- Y$_{3}$Ir$_{2}$NiAl$_{3}$ (P$\bar{6}$2m, no. 189), (10$\bar{1}$0) facet, 17.9 Å thick film: HSE06 hybrid DFT density of states within about 0.2 eV of the Fermi level 0.529 states/eV per atom
- SnGe$_{5}$S$_{3}$Te$_{3}$ (P1, no. 1), Ga$_{\mathrm{Ge}}$ (site 3 of 5), 1/10 substitution: PET-OMat-S (machine-learned potential) substitution energy -0.28 eV
- Nb$_{5}$Pt$_{4}$Cu (P4/mmm, no. 123): DFT (PBEsol) (remark: doubtful) density of states within about 0.2 eV of the Fermi level 0.704 states/eV per atom
- FePt2Zn (P4/mmm), (110) surface, 9.8 Å film: mBEEF work function 4.97 eV
- CoNiSn$_{4}$ (R$\bar{3}$m, no. 166), (11$\bar{2}$0) facet, 4.3 Å thick film: r2SCAN meta-GGA computed band gap 0.00 eV
- PdPt$_{3}$Ge$_{2}$ (Pmc2$_{1}$, no. 26), (110) facet, 9.9 Å thick film: HSE06 hybrid DFT (remark: doubtful: it includes the strain energy of another functional's geometry) surface energy 1.34 J/m2
- VP$_{4}$, (001) surface slab, around 8 angstroms thick, outermost phosphorus swapped out for arsenic: DFT-LDA work function 5.21 eV
- MnNi$_{5}$, (10$\bar{1}$0) surface slab, film thickness ca. 7 Å, Miller–Bravais indices {11-20} in the hexagonal parent, Pt substitution at the outermost Ni positions: DFT (PBEsol) net magnetic moment 0.90 μB/atom
- AuAsTe (Cm, no. 8), (010) facet, 10.0 Å thick film: HSE03+SOC computed band gap 0.00 eV
- Rb2KAs (Cmcm): WC computed band gap 0.00 eV
- CrIrNi (P2$_{1}$/m, no. 11), (010) facet, 10.4 Å thick film: r2SCAN meta-GGA density of states within about 0.2 eV of the Fermi level 0.907 states/eV per atom
- BaSr3Zn2 (P4mm): HSE06 hybrid DFT density of states within about 0.4 eV of the Fermi level 0.790 states/eV per atom